Simulation summary

## titanium aluminum nitride (TiAlN₂) (I4₁/amd), bound Cl–vacancy pair, with the vacancy on the Ti site,, Cl surrounded by 6 N, 3 Ti and 1 Al, one Al atom leaving its own site for an Ti site
r²SCAN results
Cl vibrational energy ħω (lowest of three modes, frozen host lattice): 40 meV
second-lowest of the three local vibrational mode energies of Cl (host atoms fixed): 46 meV
energy of the highest of the three local vibrational modes of Cl in a frozen host lattice: 53 meV

## WC (P-6m2), Cl trapped at a vacancy of W, Cl next to 5 W and 5 C, host C displaced off the lattice sites
r²SCAN results
Cl vibrational energy ħω (lowest of three modes, frozen host lattice): 32 meV
second-lowest of the three local vibrational mode energies of Cl (host atoms fixed): 47 meV
energy of the highest of the three local vibrational modes of Cl in a frozen host lattice: 60 meV